Computed values

According to r2SCAN+rVV10, the band of the Si-N stretch of NH2 bonded to Hf and Si (the higher in wavenumber of 2 such; 3 modes per cell) at the reacting site after the step N-H* + HfBr4 → N-HfBr3* + HBr on β-Si3N4(0001) with 6.0 NH2 and 6.0 NH per nm² (1.5 nm² cell) (remark: not checked against measurements; the product may have lower forms) has an infrared intensity per cell for polarization perpendicular to the surface of 120 km/mol. At the rev-vdW-DF2 level, Hf(N(CH3)2)3Cp adsorbed on Hf/N-terminated HfN(100) (remark: some starts fell apart, so it may be short-lived) shows a shortest Hf-N distance (adsorbate Hf, surface N) of 2.40 angstrom, a shortest adsorbate-surface Hf-Hf bond length of 3.27 angstrom, a shortest N-Hf distance (adsorbate N, surface Hf) of 2.29 angstrom, a length of the longest Hf-N bond within the adsorbed species of 2.41 angstrom, a length of the longest C-N bond within the adsorbed species of 1.48 angstrom and a length of the longest Hf-C bond within the adsorbed species of 2.63 angstrom.